[r²SCAN] intermetallic Ir3Ga2Al in P4/mmm: mean Bader basin volume V_Bader of Ir = 19.5 Å3, mean Bader basin volume V_Bader of Ga = 9.7 Å3, mean Bader basin volume V_Bader of Al = 4.2 Å3
[r2SCAN+rVV10] C9H9BrO in P2_1/c: mean Bader basin volume V_Bader of C = 9.9 Å3, mean Bader basin volume V_Bader of H = 6.0 Å3, mean Bader basin volume V_Bader of O = 16.8 Å3, mean Bader basin volume V_Bader of Br = 36.8 Å3
[r²SCAN] intermetallic La2Ag3AuSn4 in P-4m2: mean Bader basin volume V_Bader of La = 25.1 Å3, mean Bader basin volume V_Bader of Ag = 22.7 Å3, mean Bader basin volume V_Bader of Au = 25.7 Å3, mean Bader basin volume V_Bader of Sn = 25.5 Å3
[r2SCAN+rVV10] cesium nickel plutonium sulfide (CsNiPuS3) in Cmcm: mean Bader basin volume V_Bader of Cs = 35.7 Å3, mean Bader basin volume V_Bader of Ni = 13.0 Å3, mean Bader basin volume V_Bader of Pu = 18.7 Å3, mean Bader basin volume V_Bader of S = 28.7 Å3
[r²SCAN] FrCm(SeO4)2 in P-3: mean Bader basin volume V_Bader of Fr = 42.4 Å3, average QTAIM atomic volume of Cm = 18.0 Å3, mean Bader basin volume V_Bader of Se = 8.6 Å3, mean Bader basin volume V_Bader of O = 18.9 Å3
[r²SCAN] Hf9Mo4P in P63/mmc: mean Bader basin volume V_Bader of Hf = 18.3 Å3, mean Bader basin volume V_Bader of Mo = 22.0 Å3, mean Bader basin volume V_Bader of P = 23.4 Å3
[r²SCAN] BiP3O9 in P21/c: mean Bader basin volume V_Bader of Bi = 17.1 Å3, mean Bader basin volume V_Bader of P = 2.9 Å3, mean Bader basin volume V_Bader of O = 16.1 Å3
[r2SCAN+U] BaVOF4 in Pca2_1: mean Bader basin volume V_Bader of Ba = 23.2 Å3, mean Bader basin volume V_Bader of V = 6.7 Å3, mean Bader basin volume V_Bader of O = 13.2 Å3, mean Bader basin volume V_Bader of F = 13.4 Å3